At the HSE06+D3 level, ZnAlPSe (space group #160) shows a theoretical band gap of 2.86 eV.

According to the study of adsorption in HSE06+D4 (starting from r2SCAN's structures), the (001) surface plane of barium calcium indium oxide (Ba$_2$CaIn$_2$O$_6$) (space group #139) (slab: large) has an adsorption energy of CO by HSE06+D4 of -0.70 eV.

At the DFT-r2SCAN level, manganese uranium oxide (MnUO$_4$) (space group #65) shows a mean surface energy of the equilibrium shape of 0.76 J/m², a share of the equilibrium shape on its main form of face of 41 %, a flatness of the equilibrium shape of 1.45, an elongation of the equilibrium shape of 1.06, a sphericity of the equilibrium shape of 0.87 and a formation energy of a 5 nm particle of -2.804 eV per atom.

At the DFT-r2SCAN level, the (112) surface plane of ZnSiN$_2$ (space group #115) shows a surface energy of 2.04 J/m2.

According to DFT-r2SCAN, the W-Ni-Be compound WNiBe (space group #74) has a bulk modulus of 261 GPa.

According to DFT-r2SCAN, molybdenum gallium boride (Mo$_4$GaB$_4$) (space group #115) has a theoretical band gap of 0.00 eV.

According to DFT-r2SCAN, LuHf$_2$Pt$_3$Sn$_2$Bi (space group #44) (remark: with spin-orbit coupling) has an energy above competing phases of 31 meV/atom.

According to DFT-r2SCAN, the (001) surface of TaW2Pt (space group P4/nmm) has an adsorption energy of whole H2O in r2SCAN of -0.57 eV.

According to DFT-r2SCAN, Dy$_6$Ge$_2$SiS$_{14}$ (space group #143) has a density of 5.48 g/cm³.

At the r2SCAN, for its lowest face level, TlAsTeO$_6$ (space group #163) shows a surface energy of 0.18 J/m² and an ionisation energy of the face of 6.51 eV.

At the DFT-r2SCAN level, Zr4Fe3RuGe4 (space group P-42m) shows a mean energy of a set of vacancies of 2.21 eV.

At the DFT-r2SCAN level, Zr3NbMoMnGe3 (space group P212121) shows a mean energy of a set of vacancies of 2.53 eV.